Relaxed structures from a DFT study of these cases:
- an O vacancy with added S near the interface of amorphous HfO2 on amorphous In2O3
- an O vacancy near the interface of amorphous HfO2 on amorphous In2O3

They can include metastable forms and reference structures, such as a clean host or a free molecule. Learned potentials proposed many of the starting structures, and made any amorphous part.

A periodic cell (Hf40In52O157S), relaxed in r2SCAN:
250
Lattice="11 0 0 0 11 0 0 0 26.2338" pbc="T T T"
O 10.905 9.505 0.011
Hf 7.739 8.158 0.199
O 5.852 9.495 0.242
Hf 5.561 5.525 0.299
O 9.538 7.163 0.25
O 10.993 4.592 0.415
O 3.879 6.497 0.515
In 9.852 0.252 0.612
O 1.081 0.854 0.562
In 1.802 5.725 0.589
O 7.751 0.881 0.723
O 2.725 3.71 0.987
O 2.806 9.689 1.092
In 5.744 0.375 1.375
In 0.776 2.933 1.43
In 4.344 8.326 1.417
O 3.793 1.303 1.575
O 6.51 7.224 1.624
O 8.693 9.37 1.639
O 9.924 1.996 1.881
In 10.735 8.363 1.908
In 7.953 2.891 2.024
O 5.566 4.665 2.085
O 1.508 7.271 2.091
In 2.134 0.168 2.423
O 6.119 2.063 2.592
In 4.199 3.117 2.662
O 1.016 4.779 2.899
O 8.232 4.731 3.074
O 0.214 10.207 3.111
O 5.669 10.197 3.203
O 1.391 1.972 3.305
In 7.53 9.205 3.312
In 6.469 5.993 3.438
O 4.292 7.505 3.385
In 10.15 5.361 3.602
O 9.939 7.463 3.682
In 2.379 6.457 3.788
In 10.297 1.41 3.907
O 8.264 2 4.054
O 3.487 4.542 4.176
O 2.768 10.56 4.392
In 6.4 0.972 4.542
O 7.104 7.636 4.504
O 4.426 2.082 4.58
O 10.413 3.429 4.73
In 1.549 3.64 4.683
In 4.284 9.064 4.839
O 7.965 10.441 4.915
In 0.853 9.63 5.095
O 2.27 8.037 5.258
O 6.426 5.074 5.405
In 8.306 3.618 5.453
O 1.247 5.613 5.584
In 8.913 7.545 5.616
O 10.693 0.494 5.715
O 9.238 5.521 5.685
In 4.827 3.788 5.793
In 3.297 0.973 5.954
O 5.192 10.768 6.124
O 6.729 2.429 6.2
O 1.825 2.52 6.43
O 10.346 8.857 6.452
O 4.633 7.978 6.646
In 8.995 10.526 6.683
In 2.613 6.748 7.004
In 10.734 5.007 7.059
In 6.013 6.388 7.145
O 4.177 5.25 7.229
O 7.592 7.889 7.207
O 4.252 2.396 7.386
O 9.64 3.132 7.427
In 0.264 1.621 7.53
S 2.125 10.396 7.464
In 6.014 1.386 7.841
In 5.686 9.38 7.911
O 1.556 4.95 8.13
O 7.4 10.771 8.093
O 10.133 0.068 8.415
O 10.12 6.526 8.393
In 2.965 3.553 8.515
O 7.276 5.162 8.594
O 1.715 7.587 8.674
In 0.239 9.046 8.651
O 4.722 0.029 9.059
In 8.235 7.145 9.113
O 5.92 7.674 9.126
In 8.674 3.475 9.335
O 1.505 2.085 9.355
O 6.638 2.396 9.582
O 9.468 8.848 9.742
In 2.634 0.288 9.783
In 0.766 5.966 9.778
O 10.447 4.311 9.967
In 8.604 10.81 10.008
O 4.027 4.144 10.172
In 6.018 4.479 10.16
O 1.263 9.921 10.526
O 9.318 1.79 10.639
In 5.589 0.846 10.878
O 6.66 10.009 10.888
In 0.336 2.834 11.086
O 7.882 7.286 11.215
In 5.658 7.996 11.187
O 7.822 4.256 11.293
O 3.547 7.403 11.285
O 3.609 1.107 11.433
O 1.656 4.711 11.533
O 0.412 7.119 11.469
O 5.713 5.875 11.724
In 9.647 8.244 11.855
In 1.96 8.543 11.921
In 3.65 5.386 11.965
O 9.026 10.277 12.078
In 8.285 2.593 12.437
O 6.728 1.214 12.521
O 0.953 1.567 12.735
In 7.641 5.833 12.758
O 10.23 3.656 12.869
In 0.196 5.489 12.96
In 3.02 2.255 13.1
O 4.463 3.691 13.124
O 5.823 8.664 13.21
In 7.178 10.259 13.217
O 0.18 9.014 13.323
In 10.499 10.98 13.319
O 9.472 6.756 13.432
O 3.113 9.053 13.581
O 9.27 1.56 14.019
O 7.223 3.532 14.176
O 1.61 3.902 14.216
O 3.966 6.073 14.166
O 3.643 1.01 14.632
Hf 0.118 2.639 14.615
O 6.674 6.055 14.584
O 0.775 6.419 14.745
Hf 4.532 8.078 14.73
O 8.731 9.27 14.692
Hf 5.394 4.331 14.815
In 2.249 10.422 14.851
O 6.896 0.356 15.144
O 0.501 0.536 15.135
Hf 10.439 8.027 15.144
Hf 2.427 5.507 15.529
Hf 7.938 2.215 15.609
O 9.696 3.647 15.649
O 1.206 8.815 15.735
O 3.593 3.859 15.932
O 6.166 8.435 15.874
O 3.866 9.749 16.103
Hf 4.932 0.622 16.204
O 5.904 2.611 16.249
O 9.235 6.539 16.276
O 3.346 7.171 16.345
Hf 7.153 6.846 16.454
Hf 8.088 10.08 16.482
O 9.14 0.845 16.587
O 0.899 2.438 16.605
O 5.705 5.364 16.719
O 10.064 9.401 16.903
Hf 9.405 4.746 17.291
Hf 0.09 0.754 17.403
O 1.735 5.055 17.373
Hf 2.288 8.522 17.396
O 8.046 3.239 17.466
O 6.264 10.732 17.484
O 3.675 1.179 17.637
Hf 2.575 3.123 17.652
O 7.855 8.377 17.763
O 1.541 10.421 17.869
Hf 6.251 3.992 18.007
O 0.666 7.49 18.135
O 7.66 5.62 18.249
O 4.407 3.452 18.554
O 10.614 4.456 18.795
Hf 9.928 8.624 18.805
O 8.494 10.386 18.818
O 10.09 1.561 19.035
O 1.506 1.673 18.957
Hf 6.585 9.676 19.122
O 3.177 9.045 19.215
Hf 2.936 0.155 19.374
Hf 1.216 5.83 19.372
O 5.849 7.837 19.37
O 2.14 3.896 19.638
O 3.158 6.275 19.564
O 9.083 7.183 19.895
O 4.978 10.721 19.907
Hf 0.251 2.929 20.131
O 6.148 4.467 20.084
Hf 7.163 6.402 20.21
O 10.524 9.895 20.237
Hf 8.953 0.6 20.423
Hf 4.104 3.668 20.525
Hf 4.043 7.666 20.514
O 7.219 1.797 20.584
O 0.535 7.41 20.659
O 3.681 1.704 20.783
O 7.201 10.239 21.053
O 0.302 4.909 21.187
O 1.945 10.75 21.212
O 9.596 2.488 21.336
O 8.444 5.133 21.29
Hf 5.641 0.773 21.532
O 5.501 6.648 21.514
Hf 0.87 9.093 21.725
Hf 7.466 3.485 21.825
Hf 9.92 6.528 21.834
O 1.105 2.466 21.992
O 3.216 4.728 21.979
O 7.821 7.598 21.978
O 5.39 2.849 22.147
O 2.808 8.052 22.052
O 9.351 0.117 22.364
O 10.035 8.522 22.63
O 4.276 10.92 22.722
Hf 2.492 1.061 22.817
Hf 8.068 9.557 22.874
Hf 1.338 4.445 23.022
O 6.485 4.774 23.201
O 0.655 6.45 23.223
Hf 10.254 1.784 23.277
Hf 6.529 6.795 23.375
O 6.806 0.317 23.502
O 8.234 2.769 23.501
Hf 4.463 4.399 23.612
O 6.19 8.826 23.638
O 0.836 0.592 23.822
O 3.01 2.825 23.809
O 1.178 9.032 23.813
O 9.207 6.285 23.882
O 10.774 3.653 24.006
O 4.604 6.429 23.994
Hf 2.654 7.307 24.016
O 2.524 5.23 24.502
Hf 5.058 10.306 24.529
Hf 10.495 7.872 24.678
O 8.614 9.025 24.789
O 3.164 0.435 24.857
O 3.55 8.919 24.899
O 9.383 1.115 25.003
Hf 7.456 1.772 25.094
In 9.421 4.757 25.317
O 6.921 6.562 25.416
O 4.992 3.894 25.512
Hf 1.807 10.092 25.542
O 5.506 1.143 25.562
O 1.3 7.379 25.605
In 3.553 2.253 25.868
O 7.872 3.596 26.172

A periodic cell (Hf40In52O157S, charge +1, net moment 1 μB), relaxed in r2SCAN:
250
Lattice="11 0 0 0 11 0 0 0 26.2338" pbc="T T T"
O 10.891 9.477 0.016
Hf 7.725 8.14 0.187
O 5.846 9.491 0.24
Hf 5.55 5.507 0.303
O 9.527 7.16 0.281
O 1.075 0.797 0.549
O 10.968 4.551 0.452
In 1.831 5.63 0.495
In 9.799 0.201 0.596
O 3.865 6.472 0.558
O 7.732 0.863 0.703
O 2.7 3.656 0.977
O 2.721 9.57 1.158
In 0.752 2.817 1.289
In 5.754 0.363 1.373
In 4.385 8.32 1.414
O 3.793 1.262 1.569
O 6.477 7.232 1.627
O 8.659 9.376 1.64
O 9.899 1.948 1.855
In 10.668 8.385 1.904
In 7.949 2.907 2.015
O 5.558 4.647 2.091
O 1.464 7.193 2.094
In 2.131 0.159 2.425
O 6.128 2.048 2.589
In 4.194 3.09 2.656
O 1.075 5.075 2.869
O 8.241 4.794 2.956
O 0.217 10.207 3.101
O 1.398 2.051 3.226
O 5.648 10.188 3.201
In 7.509 9.211 3.327
In 6.489 5.984 3.429
O 4.289 7.537 3.402
In 10.118 5.4 3.563
O 9.954 7.497 3.689
In 10.299 1.442 3.881
In 2.466 6.485 3.868
O 8.272 2.078 4.07
O 3.492 4.533 4.166
O 2.748 10.596 4.395
In 6.406 1 4.546
O 7.128 7.624 4.504
O 4.434 2.093 4.578
O 10.457 3.494 4.584
In 1.562 3.677 4.665
In 4.285 9.109 4.854
O 7.966 10.489 4.888
In 0.843 9.657 5.101
O 2.274 8.073 5.278
O 6.458 5.066 5.394
In 8.332 3.627 5.517
O 1.296 5.62 5.611
In 8.927 7.547 5.632
O 10.68 0.529 5.688
O 9.279 5.524 5.673
In 4.846 3.795 5.797
In 3.295 0.996 5.961
O 5.183 10.782 6.117
O 6.731 2.432 6.218
O 1.808 2.535 6.396
O 10.337 8.887 6.445
O 4.64 7.994 6.65
In 8.983 10.553 6.673
In 2.649 6.776 7.044
In 10.769 5.043 7.086
In 6.031 6.399 7.143
O 4.208 5.265 7.218
O 7.602 7.891 7.209
O 4.242 2.41 7.384
O 9.652 3.16 7.372
In 0.276 1.623 7.527
S 2.1 10.425 7.461
In 6.001 1.391 7.853
In 5.682 9.386 7.937
O 1.598 4.984 8.146
O 7.389 10.775 8.083
O 10.117 0.091 8.4
O 10.145 6.572 8.391
In 2.974 3.56 8.539
O 7.297 5.165 8.586
O 1.73 7.616 8.692
In 0.23 9.05 8.656
O 4.709 0.037 9.058
In 8.243 7.155 9.122
O 5.926 7.668 9.128
O 1.51 2.096 9.347
In 8.676 3.477 9.323
O 6.64 2.405 9.582
O 9.463 8.866 9.744
In 2.625 0.293 9.794
In 0.789 5.982 9.795
O 10.473 4.301 9.89
In 8.596 10.822 10.009
O 4.042 4.158 10.178
In 6.033 4.496 10.163
O 1.254 9.928 10.53
O 9.318 1.804 10.626
In 5.584 0.852 10.886
O 6.653 10.015 10.871
In 0.334 2.853 11.081
O 7.887 7.293 11.218
In 5.659 8 11.193
O 7.841 4.27 11.284
O 3.546 7.406 11.283
O 3.606 1.12 11.433
O 1.653 4.723 11.525
O 0.407 7.128 11.476
O 5.72 5.881 11.73
In 9.646 8.258 11.863
In 1.961 8.55 11.924
In 3.655 5.393 11.974
O 9.022 10.29 12.077
In 8.284 2.603 12.433
O 6.734 1.217 12.518
O 0.952 1.58 12.728
In 7.647 5.839 12.764
O 10.231 3.669 12.853
In 0.201 5.499 12.973
In 3.017 2.261 13.107
O 4.461 3.696 13.124
O 5.824 8.674 13.21
In 7.18 10.264 13.224
O 0.179 9.025 13.324
In 10.504 10.991 13.311
O 9.474 6.765 13.438
O 3.115 9.056 13.582
O 9.273 1.571 14.015
O 7.222 3.536 14.172
O 1.608 3.913 14.212
O 3.965 6.078 14.168
O 3.642 1.012 14.634
Hf 0.117 2.646 14.613
O 6.673 6.059 14.587
Hf 4.534 8.084 14.734
O 8.727 9.275 14.69
Hf 5.395 4.334 14.816
O 0.775 6.425 14.757
In 2.248 10.424 14.851
O 6.895 0.361 15.146
O 0.503 0.544 15.131
Hf 10.435 8.032 15.145
Hf 2.429 5.512 15.534
Hf 7.939 2.219 15.606
O 9.696 3.656 15.644
O 1.203 8.819 15.736
O 3.59 3.858 15.933
O 6.172 8.44 15.876
O 3.867 9.751 16.104
Hf 4.932 0.624 16.204
O 5.905 2.615 16.25
O 9.233 6.542 16.282
O 3.349 7.175 16.349
Hf 7.151 6.846 16.456
Hf 8.083 10.081 16.481
O 9.138 0.845 16.583
O 0.896 2.444 16.604
O 5.705 5.364 16.721
O 10.058 9.399 16.902
Hf 9.407 4.747 17.292
Hf 0.088 0.755 17.396
O 1.74 5.059 17.382
Hf 2.283 8.523 17.395
O 8.049 3.24 17.464
O 6.262 10.73 17.486
O 3.675 1.179 17.639
Hf 2.575 3.123 17.65
O 7.852 8.374 17.772
O 1.539 10.421 17.868
Hf 6.251 3.989 18.005
O 0.665 7.49 18.148
O 7.66 5.617 18.253
O 4.405 3.454 18.557
O 10.615 4.452 18.8
Hf 9.917 8.618 18.8
O 8.49 10.382 18.82
O 10.089 1.551 19.036
O 1.503 1.671 18.956
Hf 6.581 9.67 19.12
O 3.17 9.035 19.22
Hf 2.932 0.151 19.368
Hf 1.218 5.825 19.375
O 5.849 7.83 19.383
O 2.136 3.889 19.647
O 3.164 6.253 19.59
O 9.088 7.171 19.904
O 4.971 10.715 19.905
Hf 0.247 2.921 20.127
O 6.15 4.458 20.09
Hf 7.164 6.393 20.209
O 10.517 9.877 20.244
Hf 8.952 0.589 20.423
Hf 4.097 3.671 20.523
Hf 4.042 7.662 20.517
O 7.217 1.785 20.589
O 0.545 7.395 20.679
O 3.681 1.701 20.783
O 7.194 10.226 21.057
O 0.296 4.896 21.201
O 1.944 10.74 21.212
O 9.596 2.475 21.338
O 8.441 5.125 21.3
Hf 5.632 0.767 21.522
O 5.498 6.633 21.524
Hf 0.864 9.085 21.727
Hf 7.466 3.475 21.823
Hf 9.922 6.516 21.835
O 1.102 2.454 21.998
O 3.211 4.716 22.002
O 7.823 7.584 21.99
O 2.814 8.047 22.067
O 5.388 2.843 22.152
O 9.347 0.102 22.367
O 10.036 8.505 22.644
O 4.274 10.912 22.725
Hf 2.485 1.041 22.814
Hf 8.066 9.541 22.872
Hf 1.334 4.426 23.02
O 6.488 4.756 23.219
O 0.66 6.432 23.239
Hf 10.257 1.765 23.27
Hf 6.518 6.779 23.371
O 6.807 0.3 23.509
O 8.244 2.767 23.504
Hf 4.472 4.369 23.612
O 6.188 8.807 23.651
O 0.832 0.565 23.814
O 3.02 2.796 23.816
O 1.176 9.003 23.83
O 9.216 6.264 23.902
O 10.792 3.623 24.034
O 4.594 6.402 24.01
Hf 2.654 7.289 24.014
O 2.509 5.203 24.531
Hf 5.054 10.291 24.522
Hf 10.491 7.843 24.685
O 8.613 9.011 24.796
O 3.154 0.391 24.876
O 3.551 8.887 24.927
O 9.383 1.106 25.003
Hf 7.45 1.753 25.075
In 9.408 4.712 25.306
O 6.913 6.546 25.423
O 4.979 3.88 25.525
O 5.497 1.131 25.553
O 1.298 7.355 25.632
Hf 1.805 10.043 25.551
In 3.575 2.218 25.855
O 7.855 3.578 26.166

A periodic cell (Hf40In52O157S, charge +2), relaxed in r2SCAN:
250
Lattice="11 0 0 0 11 0 0 0 26.2338" pbc="T T T"
O 10.905 9.509 0.018
O 9.538 7.159 0.247
Hf 7.737 8.167 0.2
O 5.864 9.496 0.247
Hf 5.61 5.506 0.318
O 0.006 4.589 0.438
In 1.843 5.693 0.522
O 3.917 6.477 0.508
In 9.843 0.254 0.608
O 1.093 0.843 0.572
O 7.754 0.902 0.723
O 2.735 3.701 0.995
O 2.789 9.646 1.129
In 5.761 0.373 1.382
In 0.786 2.915 1.42
In 4.373 8.314 1.395
O 3.805 1.293 1.579
O 6.535 7.209 1.627
O 8.699 9.378 1.637
O 9.935 1.99 1.885
In 10.733 8.36 1.899
In 7.966 2.891 2.031
O 5.578 4.647 2.103
O 1.486 7.201 2.074
In 2.15 0.165 2.437
O 6.136 2.051 2.611
In 4.209 3.102 2.674
O 1.028 4.794 2.927
O 8.234 4.722 3.103
O 0.229 10.196 3.11
O 5.677 10.183 3.205
O 1.408 1.979 3.303
In 7.542 9.2 3.311
In 6.465 5.992 3.448
O 4.307 7.485 3.365
In 10.15 5.367 3.605
O 9.952 7.468 3.68
In 2.412 6.437 3.781
In 10.314 1.396 3.906
O 8.285 1.994 4.062
O 3.494 4.526 4.187
O 2.78 10.546 4.395
In 6.414 0.962 4.542
O 7.105 7.636 4.508
O 4.431 2.068 4.584
O 10.428 3.428 4.717
In 1.56 3.631 4.699
In 4.303 9.05 4.816
O 7.981 10.434 4.916
In 0.861 9.604 5.082
O 2.284 8.016 5.236
In 8.311 3.628 5.442
O 6.433 5.069 5.409
O 1.268 5.598 5.599
In 8.914 7.549 5.608
O 10.719 0.484 5.718
O 9.255 5.527 5.693
In 4.843 3.77 5.801
In 3.309 0.953 5.952
O 5.215 10.756 6.119
O 6.736 2.43 6.189
O 1.827 2.492 6.435
O 10.355 8.845 6.455
O 4.642 7.958 6.624
In 9.012 10.526 6.681
In 2.645 6.721 6.983
In 10.747 5.016 7.065
In 6.026 6.375 7.134
O 4.197 5.227 7.245
O 7.599 7.886 7.207
O 4.254 2.373 7.385
O 9.642 3.144 7.417
S 2.145 10.334 7.442
In 0.246 1.639 7.533
In 6.027 1.367 7.815
In 5.712 9.365 7.876
O 1.569 4.935 8.139
O 7.423 10.765 8.104
O 10.158 0.06 8.409
O 10.153 6.537 8.418
In 2.968 3.523 8.52
O 7.294 5.163 8.596
In 0.221 9.011 8.629
O 1.722 7.557 8.651
O 4.727 0.001 9.021
In 8.237 7.142 9.111
O 5.922 7.667 9.107
O 1.504 2.054 9.348
In 8.672 3.471 9.331
O 6.636 2.395 9.553
In 2.632 0.25 9.75
O 9.456 8.848 9.736
In 0.786 5.923 9.801
O 10.461 4.273 9.962
In 8.634 10.816 10.007
In 6.007 4.47 10.136
O 4.022 4.097 10.187
O 1.26 9.875 10.46
O 9.305 1.791 10.629
In 5.59 0.852 10.819
O 6.625 9.996 10.906
In 0.329 2.785 11.102
O 7.869 7.293 11.208
In 5.635 7.987 11.153
O 7.803 4.245 11.291
O 3.522 7.407 11.273
O 3.617 1.035 11.4
O 1.653 4.705 11.534
O 0.39 7.096 11.465
O 5.691 5.875 11.69
In 9.639 8.248 11.845
In 1.914 8.544 11.898
In 3.64 5.372 11.96
O 8.992 10.277 12.078
In 8.279 2.583 12.434
O 6.692 1.232 12.489
In 7.623 5.832 12.724
O 1 1.604 12.782
O 10.209 3.651 12.867
In 3.046 2.203 13.034
In 0.196 5.479 12.972
O 4.441 3.675 13.12
O 5.791 8.631 13.193
In 7.101 10.27 13.164
O 0.176 8.977 13.32
O 9.45 6.749 13.431
O 3.066 9.043 13.564
In 10.267 10.816 13.614
O 9.252 1.572 14.037
O 3.923 6.075 14.142
O 7.206 3.459 14.201
O 1.551 3.994 14.235
O 6.638 5.984 14.543
O 3.665 0.99 14.606
Hf 0.134 2.639 14.579
O 8.803 9.363 14.646
Hf 4.451 8.059 14.688
Hf 5.382 4.263 14.814
O 0.771 6.443 14.772
In 2.223 10.453 14.793
O 6.897 0.322 15.126
O 0.497 0.555 15.182
Hf 10.404 7.936 15.153
Hf 2.419 5.486 15.526
Hf 7.944 2.18 15.635
O 9.683 3.584 15.678
O 6.201 8.416 15.701
O 1.115 8.906 15.765
O 3.584 3.832 15.921
O 3.825 9.74 16.096
Hf 4.924 0.626 16.205
O 9.151 6.444 16.212
O 5.892 2.573 16.261
O 3.324 7.191 16.318
Hf 7.118 6.77 16.401
Hf 8.062 10.043 16.478
O 9.175 0.757 16.601
O 0.939 2.49 16.587
O 5.684 5.317 16.709
O 9.901 9.03 16.936
Hf 9.382 4.709 17.3
Hf 0.116 0.867 17.44
O 1.788 5.062 17.395
Hf 2.325 8.584 17.37
O 8.035 3.195 17.499
O 6.281 10.77 17.487
O 3.617 1.13 17.619
O 7.571 8.38 17.646
Hf 2.595 3.135 17.666
Hf 6.253 3.973 18.032
O 1.347 10.371 18.004
O 0.775 7.469 18.11
O 7.646 5.615 18.239
O 4.426 3.394 18.57
O 10.633 4.487 18.78
O 8.562 10.276 18.826
O 10.064 1.62 19.036
O 1.5 1.708 18.964
Hf 10.175 8.645 18.963
Hf 6.595 9.701 19.134
O 3.198 9.078 19.183
Hf 2.931 0.178 19.414
Hf 1.263 5.841 19.352
O 5.839 7.884 19.409
O 2.157 3.914 19.649
O 3.195 6.283 19.597
O 9.046 7.298 19.84
O 4.981 10.747 19.919
Hf 0.244 2.975 20.148
O 6.138 4.499 20.085
Hf 7.158 6.435 20.205
Hf 8.962 0.604 20.432
O 10.557 10.019 20.365
Hf 4.111 3.693 20.537
Hf 4.045 7.707 20.525
O 7.226 1.827 20.58
O 0.472 7.537 20.576
O 3.678 1.724 20.795
O 7.219 10.275 21.053
O 0.314 4.974 21.17
O 1.98 10.771 21.239
O 9.6 2.519 21.343
O 8.464 5.172 21.251
Hf 5.651 0.805 21.542
O 5.502 6.679 21.509
Hf 7.484 3.517 21.818
Hf 9.911 6.579 21.838
Hf 0.892 9.148 21.794
O 1.113 2.516 21.996
O 3.219 4.748 21.992
O 7.835 7.611 21.981
O 5.398 2.877 22.147
O 2.794 8.09 22.052
O 9.312 0.178 22.393
O 10.034 8.564 22.653
O 4.282 10.956 22.735
Hf 2.501 1.103 22.834
Hf 8.069 9.593 22.89
Hf 1.339 4.487 23.013
O 6.493 4.811 23.18
O 0.684 6.517 23.172
Hf 10.255 1.826 23.287
Hf 6.516 6.829 23.373
O 6.806 0.347 23.514
O 8.23 2.811 23.507
Hf 4.476 4.419 23.613
O 6.189 8.858 23.627
O 0.83 0.618 23.8
O 3.029 2.849 23.824
O 9.248 6.304 23.878
O 1.188 9.065 23.851
O 10.779 3.703 24.007
O 4.59 6.455 23.964
Hf 2.661 7.335 24.019
O 2.512 5.255 24.514
Hf 5.06 10.333 24.532
Hf 10.495 7.899 24.689
O 8.614 9.051 24.802
O 3.16 0.449 24.872
O 3.561 8.933 24.922
O 9.391 1.171 25.021
Hf 7.457 1.809 25.097
In 9.428 4.791 25.342
O 6.924 6.58 25.404
O 5.012 3.905 25.506
O 5.512 1.156 25.574
O 1.298 7.378 25.606
Hf 1.82 10.106 25.578
In 3.579 2.264 25.873
O 7.859 3.643 26.192

A periodic cell (Hf40In52O157S), relaxed in HSE06:
250
Lattice="11 0 0 0 11 0 0 0 26.2338" pbc="T T T"
O 10.884 9.496 0.033
Hf 7.731 8.12 0.238
Hf 5.541 5.537 0.328
O 9.521 7.168 0.293
O 5.785 9.474 0.289
O 10.989 4.54 0.406
O 3.844 6.481 0.517
In 9.833 0.236 0.624
O 1.048 0.861 0.57
In 1.772 5.689 0.608
O 7.742 0.84 0.725
O 2.71 3.686 0.992
O 2.737 9.711 1.086
In 5.731 0.367 1.395
In 0.762 2.906 1.435
In 4.234 8.327 1.375
O 3.786 1.304 1.594
O 6.502 7.147 1.608
O 8.66 9.346 1.683
O 9.907 1.958 1.911
In 10.731 8.353 1.929
In 7.957 2.872 2.027
O 5.556 4.66 2.109
O 1.495 7.242 2.086
In 2.107 0.172 2.431
O 6.127 2.057 2.589
In 4.202 3.122 2.665
O 1.001 4.76 2.896
O 8.278 4.731 2.995
O 0.226 10.175 3.128
O 1.365 1.968 3.31
O 5.674 10.257 3.259
In 6.572 5.956 3.416
O 4.218 7.611 3.351
In 7.507 9.26 3.356
In 10.156 5.34 3.607
O 10.004 7.428 3.709
In 2.371 6.483 3.792
In 10.285 1.442 3.94
O 8.256 2.048 4.086
O 3.466 4.565 4.167
O 2.75 10.595 4.415
O 7.17 7.619 4.455
In 6.393 1.017 4.562
O 4.428 2.137 4.59
In 1.554 3.649 4.672
O 10.424 3.435 4.766
In 4.251 9.109 4.831
O 7.945 10.486 4.945
In 0.844 9.643 5.108
O 2.255 8.048 5.277
O 6.429 5.092 5.394
In 8.318 3.608 5.521
O 1.25 5.614 5.587
In 8.947 7.53 5.605
O 10.67 0.496 5.722
O 9.235 5.505 5.679
In 4.814 3.846 5.79
In 3.299 1.016 5.955
O 6.72 2.459 6.222
O 5.173 10.85 6.151
O 1.805 2.518 6.413
O 10.337 8.871 6.451
O 4.668 8.058 6.617
In 8.984 10.518 6.699
In 10.742 4.999 7.042
In 2.586 6.76 6.998
In 6.011 6.442 7.119
O 4.179 5.333 7.193
O 7.622 7.862 7.183
O 4.242 2.466 7.386
In 0.263 1.617 7.527
O 9.646 3.143 7.455
S 2.114 10.442 7.475
In 5.991 1.418 7.843
In 5.659 9.434 7.917
O 1.549 4.948 8.138
O 7.385 10.79 8.092
O 10.12 0.082 8.417
O 10.095 6.469 8.391
In 2.946 3.561 8.543
O 7.264 5.176 8.607
O 1.669 7.587 8.647
In 0.261 9.099 8.67
O 4.708 0.069 9.063
In 8.238 7.153 9.091
O 5.926 7.729 9.103
O 1.498 2.098 9.364
In 8.675 3.494 9.359
O 6.622 2.41 9.584
O 9.483 8.854 9.728
In 2.637 0.318 9.798
In 0.732 5.97 9.765
O 10.437 4.312 10.012
In 8.591 10.809 10.011
O 4.03 4.186 10.153
In 6.018 4.489 10.153
O 1.301 9.924 10.521
O 9.297 1.796 10.643
In 5.593 0.862 10.881
O 6.653 10.028 10.869
In 0.328 2.837 11.104
O 7.888 7.299 11.186
In 5.654 8.008 11.165
O 7.803 4.252 11.315
O 3.551 7.415 11.29
O 3.619 1.141 11.432
O 1.654 4.73 11.537
O 0.411 7.128 11.454
O 5.712 5.895 11.696
In 9.65 8.246 11.839
In 1.957 8.539 11.914
In 3.651 5.396 11.953
O 9.02 10.266 12.077
In 8.277 2.591 12.449
O 6.742 1.196 12.513
O 0.948 1.564 12.727
In 7.631 5.862 12.726
O 10.232 3.657 12.883
In 0.189 5.491 12.944
In 3.019 2.253 13.117
O 4.445 3.701 13.114
O 5.807 8.676 13.186
In 7.171 10.251 13.212
O 0.164 9.017 13.313
In 10.488 10.974 13.321
O 9.469 6.755 13.4
O 3.09 9.068 13.568
O 9.271 1.55 14.017
O 7.201 3.472 14.188
O 1.616 3.878 14.217
O 3.96 6.074 14.157
O 3.633 1.001 14.637
Hf 0.112 2.631 14.612
O 6.696 6.006 14.562
O 0.765 6.402 14.728
Hf 4.504 8.079 14.712
O 8.72 9.25 14.691
Hf 5.398 4.312 14.806
In 2.24 10.416 14.855
O 6.894 0.334 15.147
O 0.501 0.529 15.123
Hf 10.428 8.013 15.133
Hf 2.423 5.492 15.516
Hf 7.934 2.189 15.618
O 9.684 3.615 15.662
O 1.189 8.811 15.728
O 6.143 8.391 15.844
O 3.597 3.856 15.931
O 3.853 9.739 16.091
Hf 4.927 0.606 16.208
O 5.899 2.584 16.265
O 9.221 6.51 16.267
O 3.321 7.172 16.322
Hf 7.144 6.824 16.438
Hf 8.085 10.056 16.482
O 9.142 0.814 16.589
O 0.899 2.425 16.601
O 5.71 5.34 16.697
O 10.04 9.347 16.904
Hf 9.387 4.725 17.292
Hf 0.089 0.753 17.405
O 1.737 5.041 17.364
Hf 2.267 8.512 17.39
O 8.032 3.221 17.471
O 6.258 10.702 17.479
O 3.668 1.157 17.639
Hf 2.573 3.115 17.648
O 7.822 8.357 17.752
O 1.52 10.406 17.876
Hf 6.239 3.975 18.001
O 0.655 7.473 18.134
O 7.642 5.602 18.245
O 4.401 3.431 18.56
O 10.609 4.436 18.784
Hf 9.915 8.6 18.819
O 8.487 10.352 18.824
O 10.091 1.533 19.042
O 1.504 1.665 18.95
Hf 6.576 9.655 19.122
O 3.175 9.04 19.197
Hf 2.927 0.141 19.378
Hf 1.204 5.813 19.364
O 5.837 7.826 19.387
O 2.136 3.884 19.631
O 3.13 6.288 19.56
O 9.038 7.182 19.91
O 4.974 10.7 19.919
Hf 0.246 2.911 20.13
O 6.136 4.443 20.084
Hf 7.14 6.38 20.225
O 10.507 9.875 20.249
Hf 8.954 0.567 20.434
Hf 4.101 3.636 20.529
Hf 4.019 7.667 20.514
O 7.22 1.772 20.612
O 0.487 7.399 20.645
O 3.673 1.675 20.793
O 7.199 10.213 21.059
O 0.289 4.885 21.175
O 1.933 10.724 21.218
O 9.608 2.44 21.341
O 8.43 5.109 21.293
Hf 5.645 0.743 21.543
O 5.471 6.64 21.508
Hf 0.846 9.069 21.737
Hf 7.442 3.47 21.841
Hf 9.904 6.506 21.845
O 1.108 2.446 21.988
O 3.211 4.694 21.972
O 7.801 7.556 22.018
O 2.775 8.048 22.049
O 5.382 2.824 22.146
O 9.34 0.083 22.377
O 10.011 8.487 22.645
O 4.269 10.913 22.738
Hf 2.497 1.052 22.81
Hf 8.05 9.529 22.892
Hf 1.333 4.426 23.004
O 6.452 4.771 23.192
O 0.676 6.437 23.178
Hf 10.249 1.75 23.277
Hf 6.459 6.796 23.383
O 6.793 0.294 23.516
O 8.227 2.746 23.506
Hf 4.435 4.386 23.626
O 6.155 8.825 23.638
O 0.843 0.568 23.822
O 3.012 2.806 23.815
O 1.136 9.004 23.835
O 9.264 6.234 23.922
O 10.779 3.614 23.992
O 4.551 6.425 23.983
Hf 2.603 7.289 24.02
O 2.508 5.204 24.482
Hf 5.027 10.292 24.551
Hf 10.465 7.843 24.702
O 8.579 8.98 24.803
O 3.159 0.444 24.87
O 3.496 8.92 24.911
O 9.382 1.087 25.008
Hf 7.456 1.735 25.1
In 9.434 4.676 25.302
O 6.885 6.558 25.406
O 4.985 3.898 25.524
Hf 1.763 10.128 25.524
O 5.502 1.122 25.581
O 1.25 7.303 25.603
In 3.564 2.251 25.88
O 7.896 3.543 26.173
